## YMn6In6 (space group Imm2)
r²SCAN results
formation energy from the elements: -0.17 eV/atom